DFT results

CaPdF₄ (space group #140) | r2SCAN meta-GGA | volumetric mass density: 4.59 g/cm^3 | energy above the convex hull of competing phases: 7 meV/atom | E_coh per atom: 4.44 eV per atom; vs measured: density 4.59 g/cm³ (KBrF4 type, pycnometry)